Computed values

| Compound | Symmetry | System | Functional | Bader charge of Na [e] | Magnetic moment of Na [μB] | Relaxation volume [Å³] | Shortest Na-Rh distance [Å] | Shortest Na-Al distance [Å] |
|---|---|---|---|---|---|---|---|---|
| AlRh | Pm3̄m | Na_Al center | r²SCAN | 0.75 | 0 | 2.7 | 2.66 | 2.96 |